* Nb2VB6 (11-26) (space group P6/mmm, no. 191): DFT-r2SCAN surface energy 2.18 J/m2
* Cd3AsCl3 (space group Pnma), (010) surface: r2SCAN+rVV10 (remark: perhaps lowered by a distortion) surface energy 0.44 J/m2
* Tb2ZrSe5 (011) (space group Pnma, no. 62): DFT-r2SCAN surface energy 0.55 J/m2
* CuMg14AlO16 (010) (space group Pmmm, no. 47): DFT-r2SCAN (remark: may be polar) surface energy 1.05 J/m2
* Hf6N (10-10) (space group P-31m, no. 162): DFT-r2SCAN surface energy 1.99 J/m2
* AsSe2 (11-2) (space group C2, no. 5): r2SCAN+rVV10 surface energy 0.37 J/m2
* La4SiO2 (0001) (space group R-3m, no. 166): r2SCAN+rVV10 surface energy 0.88 J/m2
* Li2Ca2Cu15 (space group R-3m), (11-20) surface: DFT-r2SCAN surface energy 1.33 J/m2